Computed values

DFT-HSE06 gives CdIn4As4Se [R3m, no. 160] a lattice thermal conductivity in its best direction at 300 K by the Boltzmann equation in HSE06 of 11.68 W/(m K).
DFT-HSE06 predicts that chalcopyrite CdSnAs2 [I-42d] (temperature: 300) has a lattice thermal conductivity in its best direction at 300 K by the Boltzmann equation in HSE06 of 9.34 W/(m K), a mean lattice thermal conductivity with one isotope of each element at 300 K by the Boltzmann equation in HSE06 of 9.40 W/(m K), a share of the heat-carrying phonons' scattering that is by four-phonon collisions at 300 K by the Boltzmann equation in HSE06 of 18.2 %, a free path beyond which half of the heat is carried at 300 K by the Boltzmann equation in HSE06 of 270.1 nm, a lattice thermal conductivity along a at 300 K by the Boltzmann equation in HSE06 of 9.26 W/(m K) and a lattice thermal conductivity along b at 300 K by the Boltzmann equation in HSE06 of 9.26 W/(m K). In the lab, it shows a thermal conductivity of 4 W/(m K) (298 K).
DFT-HSE06 gives MgHg2Se3 [Imm2] (temperature: 300) a lattice thermal conductivity in its best direction at 300 K by the Boltzmann equation in HSE06 of 1.58 W/(m K), a mean lattice thermal conductivity with one isotope of each element at 300 K by the Boltzmann equation in HSE06 of 1.26 W/(m K), a share of the heat-carrying phonons' scattering that is by four-phonon collisions at 300 K by the Boltzmann equation in HSE06 of 31.6 %, a free path beyond which half of the heat is carried at 300 K by the Boltzmann equation in HSE06 of 61.9 nm, a lattice thermal conductivity along a at 300 K by the Boltzmann equation in HSE06 of 1.58 W/(m K) and a lattice thermal conductivity along b at 300 K by the Boltzmann equation in HSE06 of 0.88 W/(m K).
DFT-HSE06 predicts that CuHg2AlSe4 [I-4, no. 82] has a lattice thermal conductivity in its best direction at 300 K by the Boltzmann equation in HSE06 of 1.09 W/(m K).
DFT-HSE06 gives chalcopyrite CdGeP2 [I-42d, no. 122] a lattice thermal conductivity in its best direction at 300 K by the Boltzmann equation in HSE06 of 15.59 W/(m K).
DFT-HSE06 gives CaNb2O4 [Pbcm, no. 57] a lattice thermal conductivity in its best direction at 300 K by the Boltzmann equation in HSE06 of 36.14 W/(m K).
DFT-HSE06 predicts that Y2FeCrO6 [P2_1/c, no. 14] (temperature: 300) (remark: without scattering by spins) has a lattice thermal conductivity in its best direction at 300 K by the Boltzmann equation in HSE06 of 6.58 W/(m K), a mean lattice thermal conductivity with one isotope of each element at 300 K by the Boltzmann equation in HSE06 of 6.32 W/(m K), a lattice thermal conductivity along a at 300 K by the Boltzmann equation in HSE06 of 6.31 W/(m K), a lattice thermal conductivity along b at 300 K by the Boltzmann equation in HSE06 of 6.15 W/(m K) and a lattice thermal conductivity along c at 300 K by the Boltzmann equation in HSE06 of 6.58 W/(m K).
DFT-HSE06 gives MgCN2 [R-3m, no. 166] (temperature: 300) a lattice thermal conductivity in its best direction at 300 K by the Boltzmann equation in HSE06 of 25.84 W/(m K), a mean lattice thermal conductivity with one isotope of each element at 300 K by the Boltzmann equation in HSE06 of 22.52 W/(m K), a share of the heat-carrying phonons' scattering that is by four-phonon collisions at 300 K by the Boltzmann equation in HSE06 of 27.8 %, a free path beyond which half of the heat is carried at 300 K by the Boltzmann equation in HSE06 of 19.3 nm, a lattice thermal conductivity along a at 300 K by the Boltzmann equation in HSE06 of 19.80 W/(m K) and a lattice thermal conductivity along b at 300 K by the Boltzmann equation in HSE06 of 19.80 W/(m K).